Simulation summary

| Compound | Symmetry | System | Theory | Remark | Result |
|---|---|---|---|---|---|
| thermally activated ALD of HfSi on the (210) plane of HfSi terminated by silicon (cell edges a > c > b), dosing HfI₄ and then SiH₃N(CH₃)₂ | - | doses: 10 Pa for 2 s then 100 Pa for 10 s, with 5 s purges | a mean-field microkinetic model on rev-vdW-DF2 (worse than guessing on published processes) | this model missed its lab check; some by-products' volatility is assumed; saturation is unsure, as dense layers rebuild the surface; no growth of HfSi; that may be false, as this functional puts deposition too far uphill | net Hf GPC at 300 °C 0.00 atoms/nm²; net Si GPC at 300 °C 0.00 atoms/nm² |
| AlN | - | oxygen at the nitrogen position paired with scandium at the aluminum position (O_N–Sc_Al), charge 0, spin 1/2, about C1 symmetry, nucleus: N with 4 Al at 1.87 to 1.90 Å, 3.57 Å from the atom with the most spin | HSE06 | the sign means little, as η is near 1 | CQ(¹⁴N) -0.18 MHz; asymmetry parameter η 0.97 |
| gas-phase proton-transfer ligand exchange between WO₂Cl₂ and CH₃CH(CH₃)OH forming WO₂(CH₃CH(CH₃)O)Cl + HCl | - | - | r2SCAN-D4//ωB97X-D3(BJ) | the same calculation in ωB97M-V missed its lab check on transition metals' reaction enthalpies | ΔHr(T = 298 K) -10.1 kJ/mol |
| GaN | - | sulfur at the nitrogen position paired with zinc at the gallium position (S_N–Zn_Ga), in the q = 0 charge state | r2SCAN | such values missed their lab check, which had only other elements | initial-state Ga 2p core-level shift (CLS) in binding energy vs. pristine bulk, mean over 3 atoms 2.8 Å from the defect centre 0.43 eV; initial-state Ga 2p core-level shift (CLS) in binding energy vs. pristine bulk, mean over 4 atoms 3.3 Å from the defect centre -0.12 eV; initial-state Ga 2p core-level shift (CLS) in binding energy vs. pristine bulk, mean over 2 atoms 3.7 Å from the defect centre -0.16 eV; initial-state Ga 2p core-level shift (CLS) in binding energy vs. pristine bulk, mean over 2 atoms 3.9 Å from the defect centre -0.17 eV |
| Cl diffusion along the Σ9 (114)[1-10] symmetric tilt grain boundary in bcc Mo | - | - | PBEsol | the same calculation in r2SCAN missed its lab check | energy of substitutional Cl relative to the lowest-energy Cl configuration there 0.66 eV; ΔE(Cl_Mo–V_Mo) vs. the lowest-energy Cl configuration there 1.55 eV; relative stability of the Cl interstitial/interstitialcy (energy above the lowest-energy Cl state there) 0.00 eV |
| interstitial H in amorphous In-Ga-Sn oxide (In:Ga:Sn = 1:1:1) | - | charge -1, as a hydroxyl whose O is bonded to Sn at 2.13 Å, In at 2.34 Å, with the next O 2.25 Å from H | r2SCAN | a learned potential made the glass; this method's wavenumbers just missed their lab check | harmonic ν(O-H) 3684 cm^-1; O–H bond distance 0.969 angstrom; H Bader charge 0.57 e |
| splitting of Ru(CO)₅* into Ru(CO)₄* and CO* on the (0001) face of ruthenium with preadsorbed oxygen at 10.1 × 10¹⁴ cm⁻² | - | supercell area of 1.59 nm² | harmonic transition-state theory on r2SCAN+rVV10//rev-vdW-DF2 | the same calculation in rev-vdW-DF2 missed its lab check on clean surfaces' barriers; an adsorbed state may be short-lived; may be too fast, as any rise to the separated fragments isn't counted | lg(k_fwd/s⁻¹) at 200 °C 13.0; lg(k_fwd/s⁻¹) at 300 °C 13.1; lg(k_fwd/s⁻¹) at 400 °C 13.1 |
| SiIOC(CH3)(CHC(CH3)(O)) adsorbed on Sc/Si-terminated ScSi(010) (axes c < a < b) | - | - | rev-vdW-DF2 | this method missed its lab check; some starts fell apart, so it may be short-lived | formation energy referenced to gas-phase CH₄, H₂O, SiH₄, HI and H₂ 0.57 eV |
| gas-phase dissociation Fe(CO)4(NMe3) → Fe(CO)3(NMe3) + CO | - | - | r2SCAN-D4//ωB97X-D3(BJ) | not checked against measurements; the double hybrid and the other functionals disagree | dissociation energy at 0 K 1.45 eV |
| Ge-Ge bond of the germanium cluster model Ge(OH)₃-GeH₃ undergoing oxidation by peroxyacetic acid plus HF in aqueous solution | - | 1 mol dm⁻³ preassociated etchant, 3 further water molecules treated explicitly, oxidation in more than one elementary step | PBE0-D3(BJ)/SMD//B3LYP-D4 | this method missed its lab check; the change with temperature is unreliable; ωB97M-V's barriers for Ge and SiGe are far above those from measured etch rates | decadic logarithm of the Eyring–Polanyi rate per bond in s⁻¹ at 80 °C with the pre-formed etchant complex at 1 mol dm⁻³ -1.8 |
| InGaZnO₄ | #10 | nitrogen at the oxygen position paired with a zinc-site vacancy (N_O–V_Zn), cations ordered, before electron capture at the O site with 3 In + 1 Zn (2.12 Å mean bond length), after it at the O site with 2 Ga + 2 Zn (1.99 Å mean bond length), net moment 0 μB at charge +3 and 1 μB at charge +2 | HISS | it has rearranged away from the named sites; the same atoms are lower as another defect; an unsure charge correction; such values missed their lab check | lattice relaxation energy in charge state +3, starting from the relaxed structure of charge state +2 1.61 eV; S (q = +3, from the q = +2 geometry) 69; effective phonon energy at charge +3, +3/+2 configuration coordinate 21 meV; lattice relaxation energy in charge state +2, starting from the relaxed structure of charge state +3 1.82 eV; S (q = +2, from the q = +3 geometry) 60; effective phonon energy at charge +2, +3/+2 configuration coordinate 28 meV |
| the reaction SiCl4* → SiCl3* + Cl* on Si-terminated TaSi2(10-12) precovered with 6.5 Br per nm² | - | 1.53 nm² cell | harmonic transition-state theory on optB88-vdW//rev-vdW-DF2 | the same calculation in rev-vdW-DF2 missed its lab check on clean surfaces' barriers; the barrier may be too high, as the path starts above the reactants' lowest state; the layer rearranges into a higher form than its reference, and a lower one may exist; DFT didn't follow the whole path; may be too fast, as any rise to the separated fragments isn't counted | lg(k_fwd/s⁻¹) at 200 °C -11.7; lg(k_fwd/s⁻¹) at 300 °C -7.5; lg(k_fwd/s⁻¹) at 400 °C -4.6; log10(sr) at 300 °C, with sr the reactive sticking coefficient without blocking by the layer -19.3 |
| the aqueous cleavage of the Si-Si bond of SiH3-SiH3 (a cluster model of silicon) by NH3 | - | 3 further explicit waters, etchant at 1 mol/L, an alternative to the lowest path found, direct path with no adduct | ωB97M-V/SMD//B3LYP-D4 | this method missed its lab check; rough, as a constrained structure stands in for a saddle | largest free energy barrier at 25 °C measured from the reactants or any preceding minimum 143.9 kJ/mol |
| non-crystalline Ga-Zn oxide of metal composition Ga:Zn = 1:5 | - | 60 Zn atoms, non-defective cell, melt-quench realization 7 | HSE06 on r2SCAN geometries | such values missed their lab check; a learned potential made the glass | ⁶⁷Zn C_Q magnitude averaged over all sites 22.5 MHz; mean absolute value of C_Q (e²qQ/h) for ⁶⁷Zn in the 53 ZnO4 polyhedra 21.5 MHz; mean absolute value of C_Q (e²qQ/h) for ⁶⁷Zn in the 5 ZnO5 polyhedra 21.5 MHz |
| otherwise H-passivated (110) surface of Ge | - | gain peak (mostly the Ge-H stretch of GeH bonded to three Ge) in the infrared difference spectrum (after less before, reacting groups only, field normal to the surface, 20 cm-1 line width) of the step BH3(g) → BH2* + H* (at two bonded surface atoms (bare Ge and bare Ge)), 1.4 nm² surface cell | r2SCAN+rVV10 | the product may have lower forms | harmonic vibrational frequency 2074 cm^-1 |
| gas-phase protolysis Hf(N(CH3)2)3Cp + HI → Hf(N(CH3)2)3I + CpH | - | - | ωB97X-D3(BJ) | - | activation entropy ΔS‡ at 298 K and 1 bar for the singlet pathway from isolated reactants -156.0 J/(mol K); zero-point energy correction to the activation enthalpy from separated reactants (singlet pathway) 15.2 kJ/mol |
| rhombohedral perovskite LaAlO₃ | - | palladium interstitial (Pdᵢ) | r2SCAN with HSE06 band edges | a lower state may be missing; such peaks were too low in GaN | PL band maximum ħω_max for radiative capture of a VBM hole in charge state +1 1.72 eV |
| m-HfO₂ | - | indium at the hafnium position paired with sulfur at the oxygen position (In_Hf–S_O), charge -1, on the O site with 3 Hf at 2.04 to 2.14 Å, atom: In with 5 O at 2.08 to 2.35 Å and 1 S at 2.32 Å, part of the defect | r2SCAN | - | net Bader charge on In in the ground state 1.86 e |
| a-In–Ga–Zn–O with cation ratio In:Ga:Zn = 3:2:1 | - | O atom (neighbours Ga at 1.88 Å (which has 4 O), Zn at 1.97 Å (4 O), In at 2.05 Å (5 O); 2.72 Å from the defect) at an O vacancy (charge 0; the missing O was bonded to 1 In and 2 Ga; nearest metals Ga at 1.5 Å, In at 1.9 Å, Ga at 2.2 Å, Ga at 3.4 Å and Ga at 3.5 Å), broadened by 1 eV, energy scale aligned to the experimental peak of ZnO | LAK with a full core hole on r2SCAN geometries | such values missed their lab check; a learned potential made the glass | X-ray absorption onset E_onset at the O K edge (0.25 Mb criterion) 531.42 eV; center of gravity of the O K-edge absorption from 528 to 548 eV 538.62 eV; energy position E_max of the only O K-edge XAS maximum 533.8 eV |
| pristine rutile GeO₂(110) | - | etch step PF3(g) → F (on 1 Ge) + PF2 (on 1 O) (PF3 breaking its P-F bond), cell area 1.07 nm² | HSE06-D3(BJ)//r2SCAN+rVV10 | not checked against measurements; sensitive to the slab's thickness | initial-state adsorption energy Ead (negative for binding) -0.76 eV; energy of reaction (infinitely separated reactants to product) -1.43 eV |
| interstitial H near the a-Al₂O₃/a-Si₃N₄ interface | - | amorphous Al₂O₃ layer, 0.5 Å away from interface 2, bonded to 1 oxygen when the charge is +1 and to 2 aluminum when it is -1 | HSE06 | one site in one model; a metastable level; the H stays a proton, with its electrons on the stack's own atoms; its depth differs with its charge; this method missed its lab check | 0/-1 CTL referenced to the VBM of amorphous Al₂O₃ 3.36 eV; trap level (0/-1) below EC of a-Al₂O₃ 2.08 eV |
| Y_i in a-Si:H ([H] = 10 at.%) | - | in charge state +1, mean value across supercells | r2SCAN | a learned potential made the glass; a saddle is unconfirmed | M_tot at the migration TS 0.0 μ_B; shortest interatomic distance to Y at the migration transition state 2.58 angstrom; E_strain of the glass (transition state of migration) 2.53 eV |
| MnCl2(10-14) | - | reaction Mn* + 2 Cl* + H2O(g) → Mn vacancy + MnCl(OH)(g) + HCl(g) at a top Mn atom (originally bonded to 5 Cl), 1.58 nm² cell | HSE06-D3(BJ)//r2SCAN+rVV10 | r2SCAN+rVV10 missed its lab check on which materials etch | ΔE_rxn per atom removed (overall reaction) 3.94 eV |
| Ir | Fm-3m | solute Mo on the (111) surface, unreconstructed, with the B step (close-packed, with a triangular microfacet), on the vicinal (332) surface with terraces 12.5 Å wide, one Mo per 8.1 Å of step, relative to Mo in place of a top-layer Ir atom in the terrace's middle | RPBE on rescaled PBEsol geometries | not checked against measurements | site energy of the solute embedded in the step edge in place of one iridium atom -0.03 eV; site energy for substitution of a top-layer Ir atom at the foot of the step -0.35 eV; site energy as a step-attached adatom (extra Ir atom referenced to the bulk) 0.85 eV; site energy of the solute adsorbed on the terrace, with a bulk reservoir for the extra iridium atom 1.55 eV |